DFT results

With TASK on r2SCAN geometries, we obtain for Al-doped InGaZnO₄ (R3m, 4% of Ga sites, 4.9×10²⁰ cm⁻³) (crystal with separate Ga and Zn layers, neutral dopants in a periodic supercell, undoped r2SCAN lattice parameters, without SOC) (remark: not checked against measurements) a dopant scattering potential for electrons (rms matrix element times cell volume, between states 0.50 Å⁻¹ apart and 0.80 eV from the band edge) of 39 eV Å³.
With r2SCAN+rVV10, we obtain for polar orthorhombic (Pca21) HfO2 with Al on 6.25% of the cation sites and compensating vacancies on 1.56% of the O sites (stress-free, one quasi-random Hf30Al2O63 cell, uniform polarization reversal with the polar and spacer layers swapping roles) (remark: another path to the same state is lower) a volume per cation site (at the transition state) of 34.65 Å³ and a computed band gap (at the transition state) of 4.13 eV.
With DFT-r2SCAN, we obtain for an O atom (bonded to 2 In, 1 Ga and 1 Zn; 3.90 Å from the defect) at an O vacancy (charge +2; the missing O was bonded to 3 In and 1 Ga; nearest metals In at 2.1 Å, In at 2.5 Å, In at 2.5 Å, Ga at 2.8 Å and Ga at 3.7 Å) in amorphous InGaZnO_x (In/Ga/Zn molar ratio 3/2/1) (remark: such values missed their lab check; a learned potential made the glass) a quadrupole coupling C_Q of ¹⁷O of -2.74 MHz and a field-gradient asymmetry η of 0.35.
Calculations on a free-standing [110] NW (diameter 1.65 nm) of WSi₂ [I4/mmm] (72 atoms per unit cell, composition W₂₄Si₄₈, T = 300 K, transport along the wire axis) with PBEsol on rescaled r2SCAN geometries (remark: not checked against measurements; functionals differ widely on its moments; its moments gain little, and may vanish with more k-points; the k-mesh may miscount a channel) yield a ballistic conductance (Fermi level shifted by -0.2 eV) of 7.53 G₀, a ballistic conductance (Fermi level shifted by -0.1 eV) of 5.06 G₀, a ballistic conductance (Fermi level shifted by +0.1 eV) of 5.66 G₀ and a ballistic conductance (Fermi level shifted by +0.2 eV) of 6.56 G₀.
Calculations on bcc Mo(100) under a thin melt-quenched TiN layer (layer of 44 atoms per nm², mean of 2 samples, 159 Å² surface cell) with DFT-r2SCAN (remark: a learned potential made the layer; the bare face reconstructs in this cell) yield a mean Mo-N bond length between added atoms and the substrate of 2.17 Å and a mean Mo-Ti bond length between added atoms and the substrate of 3.00 Å.
Calculations on the etch step *In + *OH + HCl(g) → *In-Cl + H2O(g) (HCl turning OH into H2O, with its Cl going to In; once the site has reacted with 1 HCl) on bare amorphous InGaZnO4 (1.16 nm² cell) with HSE06-D3(BJ)//r2SCAN+rVV10 (remark: not checked against measurements; one patch of a glass that a learned potential made; other bonds change too; the reference surface relaxed to a lower form) yield a reverse barrier (from the adsorbed products) of 1.27 eV and an overall barrier (largest rise from any state to a later one, desorption included) of 1.20 eV.
With DFT-r2SCAN, we obtain for wurtzite AlN with Zn on 33.3% of the cation sites and Ta on 16.7% of the cation sites (stress-free, one quasi-random Al24Zn16Ta8N48 cell) (remark: functionals disagree widely) a static permittivity perpendicular to c (at fixed strain) of 10.36 and a static permittivity along c (at fixed strain) of 14.95.
With scalar-relativistic ωB97M-V, we obtain for a two-atom system of uncharged Ge and Cs in free space (spin treatment: unrestricted, state: lowest found) (remark: unlike r2SCAN's) a net number of unpaired spins (0.5 Å apart) of 3 and a net number of unpaired spins (0.6 Å apart) of 1.
With scalar-relativistic PBE0, we obtain for a two-atom system of uncharged Sn and Au in free space (lowest electronic state found, classical scattering, repulsive part of the potential, vs. center-of-mass energy) (remark: not checked against measurements) a momentum-transfer cross section (at 100 eV) of 5.76 Å², a momentum-transfer cross section (at 300 eV) of 3.82 Å², a momentum-transfer cross section (at 1000 eV) of 2.20 Å² and a momentum-transfer cross section (at 3000 eV) of 1.24 Å².
With HSE06-D3(BJ)//r2SCAN+rVV10, we obtain for the reaction Te (adatom) + Si (top layer) → Te (top layer) + Si (adatom) (an adatom's exchange into the top layer) on clean Si(001)-(2×1) under +1.5% biaxial strain (2.44 nm² surface cell) (remark: not checked against measurements; a bare dimer is flat rather than buckled in some state; a lower path may exist; a structure isn't fully relaxed; on this stretched face a flat dimer may be lower) an activation barrier of 2.38 eV and a reverse barrier of 1.44 eV.
With DFT-HSE06, we obtain for a pair made of B replacing Si and a C vacancy in 4H-SiC [P6₃mc] (most stable geometry for each charge state) (remark: not checked against measurements) a relaxation volume (charge 0) of -6.6 Å³, a slope of the formation energy with tensile biaxial strain in the (001) plane (charge 0) of 237 meV/%, a slope of the formation energy with tensile strain under uniaxial stress along [100] (charge 0, minimum over orientations) of 34 meV/% and a slope of the formation energy with tensile strain under uniaxial stress along [100] (charge 0, maximum over orientations) of 214 meV/%.
With CCSD(T) with measured sublimation enthalpies, we obtain for the reaction RuOF4(g) + 1/2 chd(g) → Ru(s) + 1/3 C6H6(g) + CF2O(g) + 2 HF(g) (chd: 1,3-cyclohexadiene) a reaction enthalpy at 298 K of -4.82 eV.
With ωB97M-V/SMD//B3LYP-D4, we obtain for the aqueous cleavage of the Si-Si bond of SiH(OSiH3)(SiH3)-SiH3 (a cluster model of silicon's native oxide) by F⁻ (with 3 extra explicit water molecules and 1 M etchant, via an associative route) (remark: this method missed its lab check; no saddle was found, so a constrained structure stands in for it) a Gibbs energy of the first transition state relative to the separated reactants (Si-F forms, 25 °C) of 46.5 kJ/mol, a Gibbs energy of the second transition state relative to the separated reactants (Si-Si breaks, 25 °C) of 59.4 kJ/mol and a Gibbs energy of the third transition state relative to the separated reactants (Si-O forms, 25 °C) of 62.1 kJ/mol.
With harmonic transition-state theory on optB88-vdW//rev-vdW-DF2, we obtain for the HfSi(210) surface reaction CH₃CHC* → CH₂CHC* + H* (Si-terminated slab, cell edges b < c < a) (remark: the same calculation in rev-vdW-DF2 missed its lab check on barriers) a log10 of the forward rate constant in s⁻¹ (200 °C) of 6.7, a log10 of the forward rate constant in s⁻¹ (300 °C) of 7.7, a log10 of the forward rate constant in s⁻¹ (400 °C) of 8.4 and a log10 of the backward rate constant in s⁻¹ (300 °C, per site at unit coverages) of 8.3.
Calculations on Si₂H₆ on the Ni/Si-terminated NiSi(010) surface (b < a < c setting) with optB88-vdW//rev-vdW-DF2 (remark: the same calculation in rev-vdW-DF2 missed its lab check) yield an adsorption energy (negative if bound) of -0.86 eV and a formation energy (against SiH4(g) and H2(g)) of -0.73 eV.
Calculations on the etch step (*O)2SiF2 + HF(g) + H2O(g) → (*O)SiF3 + *OH + H2O(g) (HF breaking the Si-O back bond, with H2O as the proton's relay; once the site has reacted with 1 HF) on α-cristobalite SiO2(101) with 4.9 F per nm² (1.63 nm² cell) with ωB97M-V//r2SCAN+rVV10 with a CCSD(T) cluster correction (remark: r2SCAN+rVV10 missed its lab check on barriers) yield an activation barrier (from the adsorbed state) of 0.85 eV, a transition-state energy (relative to the separated reactants) of 0.07 eV and a reverse barrier (from the adsorbed products) of 0.72 eV.